First-principles data

## gamma-CsPbI3 (No. 62), uniaxial strain ε = -1.6% along [100]
HSE results
lowest optical phonon at the zone centre (negative if imaginary): 14.88 cm⁻¹

## orthorhombic Ga5As4Bi (No. 44)
PET-OMat-S (machine-learned potential) results
volume: 26 Å³/atom